When an O atom (bonded to 1 Ga and 3 Zn; 3.79 Å from the defect) at an O vacancy (charge +2; the missing O was bonded to 1 In, 1 Ga and 1 Zn; nearest metals Zn at 2.4 Å, In at 2.5 Å, Ga at 2.7 Å, Zn at 3.0 Å and In at 3.2 Å) in a-InGaZnO₄ at a low density of 5.53 g/cm³ is calculated with HSE06 on r²SCAN geometries (remark: such values missed their lab check; a learned potential made the glass), the oxygen-17 quadrupolar coupling C_Q is 2.10 MHz.